- monoclinic Y6C2SeS3 [C2/m]: DFT (r2SCAN) Im ε_inter at ħω = 3 eV 4.6, Im ε_inter at ħω = 5 eV 6.7
- La3Y2Mg [P4/mmm]: DFT (r2SCAN) Im ε_inter at ħω = 0.5 eV 66, Im ε_inter at ħω = 0.75 eV 49, Im ε_inter at ħω = 1 eV 39, Im ε_inter at ħω = 1.25 eV 32, Im ε_inter at ħω = 1.5 eV 27, Im ε_inter at ħω = 2 eV 18
- YPt2In7 [I4/mmm]: DFT (r2SCAN) Im ε_inter at ħω = 3 eV 14, Im ε_inter at ħω = 5 eV 6.7
- hexagonal Zr3Cu2AuAl3 [P-62m]: DFT (r2SCAN) Im ε_inter at ħω = 0.5 eV 49, Im ε_inter at ħω = 0.75 eV 35, Im ε_inter at ħω = 1 eV 45, Im ε_inter at ħω = 1.25 eV 37, Im ε_inter at ħω = 1.5 eV 26, Im ε_inter at ħω = 2 eV 23
- Zn3Al13 [Amm2]: DFT (r2SCAN) Im ε_inter at ħω = 0.5 eV 116, Im ε_inter at ħω = 0.75 eV 76, Im ε_inter at ħω = 1 eV 32, Im ε_inter at ħω = 1.25 eV 22, Im ε_inter at ħω = 1.5 eV 19, Im ε_inter at ħω = 2 eV 33
- Nb12Al3Sn [Pmmm]: DFT (r2SCAN) Im ε_inter at ħω = 0.5 eV 114, Im ε_inter at ħω = 0.75 eV 60, Im ε_inter at ħω = 1 eV 35, Im ε_inter at ħω = 1.25 eV 36, Im ε_inter at ħω = 1.5 eV 29, Im ε_inter at ħω = 2 eV 27
- monoclinic Y4SiSbTe2 [P2/m]: r²SCAN+rVV10 Im ε_inter at ħω = 3 eV 7.6, Im ε_inter at ħω = 5 eV 10
- hexagonal BaAlSn [P-6m2]: DFT (r2SCAN) Im ε_inter at ħω = 0.5 eV 0.82, Im ε_inter at ħω = 0.75 eV 4.3, Im ε_inter at ħω = 1 eV 18, Im ε_inter at ħω = 1.25 eV 7.5, Im ε_inter at ħω = 1.5 eV 9.1, Im ε_inter at ħω = 2 eV 17
- orthorhombic CaMg2Rh [Cmcm]: DFT (r2SCAN) Im ε_inter at ħω = 3 eV 8.0, Im ε_inter at ħω = 5 eV 3.1
- orthorhombic Ca2Mg3Pd4 [Cmce]: DFT (r2SCAN) Im ε_inter at ħω = 3 eV 7.0, Im ε_inter at ħω = 5 eV 3.7
- tetragonal TiTa2Nb5 [I4/mmm]: DFT (r2SCAN) Im ε_inter at ħω = 3 eV 18, Im ε_inter at ħω = 5 eV 19
- Sc3CNS [P-3m1]: DFT (r2SCAN) Im ε_inter at ħω = 3 eV 4.8, Im ε_inter at ħω = 5 eV 6.6